First-principles data

Compound	Space group	Theory	Result	expt.
Zr12As13	P-3m1	r2SCAN meta-GGA	mass per unit volume 6.56 g/cm^3; E_compound − E_competing phases 37 meV atom⁻¹; E_coh per atom 5.47 eV atom⁻¹; N(E_F) 0.33 per eV per atom	-
rock-salt NbC	Fm-3m	r2SCAN+rVV10	mass per unit volume 7.78 g/cm^3; E_compound − E_competing phases -5 meV atom⁻¹; E_coh per atom 7.91 eV atom⁻¹; N(E_F) 0.35 per eV per atom	density = 7.82 g/cm³ (cubic, theoretical (fully dense)), cohesive energy = 384 kcal/mol
SnAs3	R-3m	r2SCAN+rVV10	mass per unit volume 5.51 g/cm^3; E_compound − E_competing phases 53 meV atom⁻¹; E_coh per atom 3.17 eV atom⁻¹; N(E_F) 0.25 per eV per atom	-
Pd2HfSe2	P-3m1	r2SCAN meta-GGA	mass per unit volume 8.83 g/cm^3; E_coh per atom 4.55 eV atom⁻¹; N(E_F) 0.285 per eV per atom	-
LiCrSiO4	Imma	r2SCAN+U	mass per unit volume 4.04 g/cm^3; E_compound − E_competing phases 43 meV atom⁻¹	-
SnF2	I4mm	r2SCAN meta-GGA	mass per unit volume 4.59 g/cm^3; E_coh per atom 3.97 eV atom⁻¹	SnF2 (C2/c): cohesive energy = 3.81 eV per atom (heats of formation); SnF2 (monoclinic, C2/c): density = 4.78 g/cm³ (292 K)
Cs2La2S3	P-6m2	r2SCAN+rVV10	mass per unit volume 4.20 g/cm^3; E_compound − E_competing phases 45 meV atom⁻¹; E_coh per atom 4.66 eV atom⁻¹; N(E_F) 0.42 per eV per atom	-
HgW7F48	Pm	r2SCAN+rVV10	mass per unit volume 5.27 g/cm^3; E_compound − E_competing phases 21 meV atom⁻¹; E_coh per atom 4.42 eV atom⁻¹	-